DFT-PBEsol run on antifluorite Na2Se in Fm-3m, at 0.5 GPa finished: CBM effective mass = 0.23 m0